Calculated properties

[TM] MgCd6ZnS8 in P-42m, at 2 GPa: hole effective mass mh* harmonically averaged over directions = 0.404 m_0
[DFT-r2SCAN] Mg3MoN4 in Pmn21, -0.75% biaxial strain in the (010) plane (remark: doubtful): hole effective mass mh* harmonically averaged over directions = 1.674 m_0
[rev-vdW-DF2] GeO in Cmce: hole effective mass mh* harmonically averaged over directions = 1.168 m_0
[DFT-PBEsol] magnesium cadmium zinc selenide Mg3Cd2Zn3Se8 in Cm, #8, under 12 GPa: hole effective mass mh* harmonically averaged over directions = 0.415 m_0
[rVV10] C8H8ClNO6 in P-1, #2 (remark: doubtful): hole effective mass mh* harmonically averaged over directions = 8.511 m_0
[SCAN] hafnium molybdate in P-3m1, #164: hole effective mass mh* harmonically averaged over directions = 4.425 m_0
[DFT-r2SCAN] WMo2Se6 in P-6m2: hole effective mass mh* harmonically averaged over directions = 1.155 m_0
[mTASK] C6H4S4 in P21/c, #14: hole effective mass mh* harmonically averaged over directions = 2.163 m_0